In2Pb2Te3 (space group #166); r2SCAN with spin-orbit coupling; E_inv (r2SCAN, negative for inverted bands) -0.30 eV